Computed values

crystal; symmetry; case; theory; remark; result
the aqueous cleavage of the Si-Si bond of Si(SiH3)2(OH)-SiH3 (a cluster model of silicon) by F⁻; -; 6 further explicit waters, etchant at 1 mol/L, associative path; r²SCAN-D4/SMD//B3LYP-D4; "this method missed its lab check; rough, as its top isn't a saddle"; "largest free energy barrier at 25 °C measured from the reactants or any preceding minimum 67.2 kJ mol⁻¹; log10 of the reaction rate per bond in 1/s from the Eyring equation at 25 °C with 1 M etchant 1.0"
amorphous InGaZnO4 (cooled at 270 K/ps); -; "Ga atom (bonded to 5 O; to 4 O without the defect; 3.30 Å from the defect) at an O vacancy (charge 0; the missing O was bonded to 2 In, 1 Ga and 1 Zn; nearest metals Zn at 1.8 Å, In at 1.9 Å, In at 2.7 Å, Ga at 3.3 Å and Ga at 3.5 Å)"; r2SCAN meta-GGA; "such values missed their lab check; a learned potential made the glass; includes a lasting rearrangement of the glass"; "C_Q(⁷¹Ga) -5.5 MHz; electric-field-gradient (EFG) asymmetry η 0.68"
N on O's site in amorphous In-Ga-Zn oxide (In:Ga:Zn = 1:4:1); -; at an O site originally bonded to Ga at 1.81 Å, Ga at 1.87 Å, Zn at 1.94 Å; HSE06 hybrid DFT; "a learned potential made the glass; not checked against measurements, and a related check on crystals missed; the RPA puts such levels lower in energy; one site in one model"; transition level (-1/+1) below E_c 1.14 eV
incoming Cl atom adsorbed on Rh(211) with 5.6 CO per nm² already on the surface; -; simulation cell of 1.07 nm² in the surface plane; rev-vdW-DF2; -; d(Cl_ads–Rh_surf), shortest 2.42 angstrom
ZrCl4 adsorbed on bare Si0.5Ge0.5(100), with buckled dimers (p(2×2)); -; coverage 0.82 per nm², intact; r²SCAN+rVV10; one random arrangement of the alloy; "length of the shortest adsorbate-to-surface Zr-Ge bond 2.96 angstrom; length of the shortest adsorbate-to-surface Cl-Si bond 2.26 angstrom; largest Δd(Zr-Cl) on adsorption 0.267 angstrom"
Ni2Si; #62; silicon-on-nickel-site plus nickel monovacancy pair; r2SCAN meta-GGA; this method missed its lab check on diffusion in compounds; "migration barrier along the a axis 1.44 eV; total activation enthalpy of diffusion along [100], ΔH_f + ΔH_m, at stoichiometry and 300 °C 4.51 eV; E_m (∥ a) from the lowest metastable minimum on the path 1.28 eV; migration energy along the b axis 1.33 eV; E_f + E_m for diffusion along [010], stoichiometric crystal at 300 °C 4.40 eV; diffusion barrier along [010] with the lowest metastable state along the pathway as the energy zero 0.95 eV"
the gas-phase dissociation Ru(CO)4(PF3) → Ru(CO)3(PF3) + CO; -; -; B2GP-PLYP-D3(BJ)//ωB97X-D3(BJ); not checked against measurements; bond strength (BDE, 0 K) 1.57 eV
Mo(c-CCHCHCHCH)(CO)2(NO) adsorbate on the (111) facet of Mo; -; -; r²SCAN+rVV10//rev-vdW-DF2; the same calculation in rev-vdW-DF2 missed its lab check; energy of formation from Mo(s), CH4(g), H2O(g), NH3(g) and H2(g) 8.28 eV